First-principles data

| Compound | Symmetry | Method | Result |
|---|---|---|---|
| rhombohedral NPtTi2 | R-3m | r2SCAN | field gradient Vzz (Ti) 0.01 ×10²¹ V/m²; field gradient Vzz (N) 0.05 ×10²¹ V/m²; field gradient's asymmetry (N) 0.00; quadrupole coupling size (N) 0.024 MHz; highest NQR line (N) 0.018 MHz |
| tetragonal Cu2Ni5W | I4/mmm | r2SCAN | field gradient Vzz (W) -2.37 ×10²¹ V/m²; field gradient's asymmetry (W) 0.00; field gradient Vzz (Cu) -0.02 ×10²¹ V/m² |
| rhombohedral Cs3KO6 | R-3c | r2SCAN | field gradient Vzz (Cs) -7.21 ×10²¹ V/m²; field gradient's asymmetry (Cs) 0.74; quadrupole coupling size (Cs) 0.598 MHz; highest NQR line (Cs) 0.121 MHz; field gradient Vzz (K) -0.85 ×10²¹ V/m²; field gradient's asymmetry (K) 0.00 |
| elpasolite Cl6Cs2NaU | - | r2SCAN+U | field gradient Vzz (Cs) 0.00 ×10²¹ V/m²; field gradient Vzz (Na) 0.00 ×10²¹ V/m²; field gradient Vzz (U) 0.00 ×10²¹ V/m²; field gradient Vzz (Cl) 2.42 ×10²¹ V/m²; field gradient's asymmetry (Cl) 0.00; quadrupole coupling size (Cl) 4.79 MHz |
| CeNCl | R-3m | r2SCAN+rVV10 | field gradient Vzz (Ce) 1.85 ×10²¹ V/m²; field gradient's asymmetry (Ce) 0.00; field gradient Vzz (N) -0.50 ×10²¹ V/m²; field gradient's asymmetry (N) 0.00; quadrupole coupling size (N) 0.245 MHz; highest NQR line (N) 0.184 MHz |
| tetragonal GeNi5Sb | P4/mmm | r2SCAN | field gradient Vzz (Ge) 1.82 ×10²¹ V/m²; field gradient's asymmetry (Ge) 0.00; quadrupole coupling size (Ge) 8.64 MHz; highest NQR line (Ge) 1.44 MHz; field gradient Vzz (Sb) -1.63 ×10²¹ V/m²; field gradient's asymmetry (Sb) 0.00 |
| monoclinic Au2In2SSe3 | C2 | r2SCAN+rVV10 | field gradient Vzz (In) 9.07 ×10²¹ V/m²; field gradient's asymmetry (In) 0.83; quadrupole coupling size (In) 169 MHz; highest NQR line (In) 26.6 MHz; field gradient Vzz (S) -5.49 ×10²¹ V/m²; field gradient's asymmetry (S) 0.46 |
| orthorhombic NiO9P2TiZn | Pnma | r2SCAN+U | field gradient Vzz (Zn) 7.33 ×10²¹ V/m²; field gradient's asymmetry (Zn) 0.16; quadrupole coupling size (Zn) 21.6 MHz; highest NQR line (Zn) 6.46 MHz; field gradient Vzz (Ni) 3.00 ×10²¹ V/m²; field gradient's asymmetry (Ni) 0.79 |
| cubic Cd3Cl12Rb4Sn | Im-3m | r2SCAN+rVV10 | field gradient Vzz (Rb) 0.77 ×10²¹ V/m²; field gradient's asymmetry (Rb) 0.00; quadrupole coupling size (Rb) 2.50 MHz; highest NQR line (Rb) 1.25 MHz; field gradient Vzz (Cd) -3.16 ×10²¹ V/m²; field gradient's asymmetry (Cd) 0.00 |
| rhombohedral Cs2F12Pu3Rb | R-3m | r2SCAN+U | field gradient Vzz (Cs) 0.11 ×10²¹ V/m²; field gradient's asymmetry (Cs) 0.00; quadrupole coupling size (Cs) 0.0092 MHz; highest NQR line (Cs) 0.002 MHz; field gradient Vzz (Rb) 4.95 ×10²¹ V/m²; field gradient's asymmetry (Rb) 0.00 |
| Y3Pd12Bi | P4/mmm | r2SCAN | field gradient Vzz (Bi) 3.26 ×10²¹ V/m²; field gradient's asymmetry (Bi) 0.00; quadrupole coupling size (Bi) 33.3 MHz; highest NQR line (Bi) 5.54 MHz |
| cubic F6Fr2RbY | Fm-3m | r2SCAN | field gradient Vzz (Fr) 0.00 ×10²¹ V/m²; field gradient Vzz (Rb) 0.00 ×10²¹ V/m²; field gradient Vzz (Y) 0.00 ×10²¹ V/m²; field gradient Vzz (F) -0.26 ×10²¹ V/m²; field gradient's asymmetry (F) 0.00 |
| tetragonal Al2Hf2Ir2MgMn | P-4m2 | r2SCAN | field gradient Vzz (Al) 0.27 ×10²¹ V/m²; field gradient's asymmetry (Al) 0.20; quadrupole coupling size (Al) 0.957 MHz; highest NQR line (Al) 0.285 MHz |
| Sc2SeS | R3m | r2SCAN | field gradient Vzz (Se) 2.65 ×10²¹ V/m²; field gradient's asymmetry (Se) 0.00; field gradient Vzz (S) -0.95 ×10²¹ V/m²; field gradient's asymmetry (S) 0.00; quadrupole coupling size (S) 1.59 MHz; highest NQR line (S) 0.793 MHz |
| Pd2As2O7 | C2/c | r2SCAN | field gradient Vzz (As) 10.8 ×10²¹ V/m²; field gradient's asymmetry (As) 0.90; quadrupole coupling size (As) 81.0 MHz; highest NQR line (As) 45.7 MHz |
| orthorhombic AgCsS3Th | Cmcm | r2SCAN+rVV10 | field gradient Vzz (Th) -16.1 ×10²¹ V/m²; field gradient's asymmetry (Th) 0.78; quadrupole coupling size (Th) 1212 MHz; highest NQR line (Th) 332 MHz |
| Mg3Pt3In2 | P63/mcm | r2SCAN | field gradient Vzz (Mg) -1.81 ×10²¹ V/m²; field gradient's asymmetry (Mg) 0.25; quadrupole coupling size (Mg) 8.72 MHz; highest NQR line (Mg) 2.59 MHz; field gradient Vzz (In) -0.89 ×10²¹ V/m²; field gradient's asymmetry (In) 0.00 |
| monoclinic Ca3Pd4Sr2 | P21/c | r2SCAN | field gradient Vzz (Sr) 1.87 ×10²¹ V/m²; field gradient's asymmetry (Sr) 0.89; quadrupole coupling size (Sr) 13.8 MHz; highest NQR line (Sr) 2.15 MHz |
| rhombohedral CsRhS2 | R-3m | r2SCAN | field gradient Vzz (S) -5.62 ×10²¹ V/m²; field gradient's asymmetry (S) 0.00; quadrupole coupling size (S) 9.42 MHz; highest NQR line (S) 4.71 MHz |
| K2TiO2S | C2/c | r2SCAN | field gradient Vzz (K) -1.07 ×10²¹ V/m²; field gradient's asymmetry (K) 0.93; quadrupole coupling size (K) 1.56 MHz; highest NQR line (K) 0.883 MHz; field gradient Vzz (Ti) 6.40 ×10²¹ V/m²; field gradient's asymmetry (Ti) 0.43 |
| monoclinic F4SbTl | P21/c | r2SCAN | field gradient Vzz (Tl) -4.84 ×10²¹ V/m²; field gradient's asymmetry (Tl) 0.12; field gradient Vzz (Sb) -33.0 ×10²¹ V/m²; field gradient's asymmetry (Sb) 0.14; quadrupole coupling size (Sb) 434 MHz; highest NQR line (Sb) 130 MHz |
| tetragonal CaNbRu2 | P4/mmm | r2SCAN | field gradient Vzz (Ca) -1.53 ×10²¹ V/m²; field gradient's asymmetry (Ca) 0.00; quadrupole coupling size (Ca) 1.50 MHz; highest NQR line (Ca) 0.322 MHz; field gradient Vzz (Nb) 1.94 ×10²¹ V/m²; field gradient's asymmetry (Nb) 0.00 |
| Sc4V2Zn3C3 | C2/c | r2SCAN | field gradient Vzz (V) 2.99 ×10²¹ V/m²; field gradient's asymmetry (V) 0.16; quadrupole coupling size (V) 3.76 MHz; highest NQR line (V) 0.804 MHz |
| tetragonal Al2CuSiSr | I4mm | r2SCAN | field gradient Vzz (Sr) 3.28 ×10²¹ V/m²; field gradient's asymmetry (Sr) 0.00; quadrupole coupling size (Sr) 24.2 MHz; highest NQR line (Sr) 4.04 MHz; field gradient Vzz (Cu) -1.60 ×10²¹ V/m²; field gradient's asymmetry (Cu) 0.00 |
| tetragonal CuIn3Sc12 | P4/mmm | r2SCAN | field gradient Vzz (Cu) 1.29 ×10²¹ V/m²; field gradient's asymmetry (Cu) 0.00; quadrupole coupling size (Cu) 6.88 MHz; highest NQR line (Cu) 3.44 MHz |
| orthorhombic La2PPt7Rh | Amm2 | r2SCAN | field gradient Vzz (La) 5.20 ×10²¹ V/m²; field gradient's asymmetry (La) 0.33; quadrupole coupling size (La) 25.9 MHz; highest NQR line (La) 5.49 MHz; field gradient Vzz (Rh) -6.16 ×10²¹ V/m²; field gradient's asymmetry (Rh) 0.38 |
| C10H7CuN7O | P-1 | r2SCAN+rVV10 | field gradient Vzz (Cu) -15.0 ×10²¹ V/m²; field gradient's asymmetry (Cu) 0.25; quadrupole coupling size (Cu) 80.0 MHz; highest NQR line (Cu) 40.4 MHz; field gradient Vzz (O) -14.1 ×10²¹ V/m²; field gradient's asymmetry (O) 0.96 |
| ScFe2BP | I4mm | r2SCAN | field gradient Vzz (Sc) -1.63 ×10²¹ V/m²; field gradient's asymmetry (Sc) 0.00; quadrupole coupling size (Sc) 8.67 MHz; highest NQR line (Sc) 1.86 MHz; field gradient Vzz (Fe) -1.12 ×10²¹ V/m²; field gradient's asymmetry (Fe) 0.69 |
| monoclinic AgAsO4 | C2/c | r2SCAN | field gradient Vzz (Ag) -9.83 ×10²¹ V/m²; field gradient's asymmetry (Ag) 0.18; field gradient Vzz (As) 1.89 ×10²¹ V/m²; field gradient's asymmetry (As) 0.92; quadrupole coupling size (As) 14.2 MHz; highest NQR line (As) 8.03 MHz |
| monoclinic Cl6Cs2KSb | P21/c | r2SCAN+rVV10 | field gradient Vzz (Cs) 3.07 ×10²¹ V/m²; field gradient's asymmetry (Cs) 0.69; quadrupole coupling size (Cs) 0.255 MHz; highest NQR line (Cs) 0.052 MHz; field gradient Vzz (K) -0.27 ×10²¹ V/m²; field gradient's asymmetry (K) 0.25 |
| triclinic BaCu2Se6Te2 | P-1 | r2SCAN+rVV10 | field gradient Vzz (Ba) 7.01 ×10²¹ V/m²; field gradient's asymmetry (Ba) 0.82; quadrupole coupling size (Ba) 40.0 MHz; highest NQR line (Ba) 22.1 MHz; field gradient Vzz (Cu) -4.47 ×10²¹ V/m²; field gradient's asymmetry (Cu) 0.30 |
| AcRhRuO6 | P312 | r2SCAN | field gradient Vzz (Rh) -13.0 ×10²¹ V/m²; field gradient's asymmetry (Rh) 0.64; field gradient Vzz (Ac) -13.3 ×10²¹ V/m²; field gradient's asymmetry (Ac) 0.30; field gradient Vzz (Ru) 4.28 ×10²¹ V/m²; field gradient's asymmetry (Ru) 0.46 |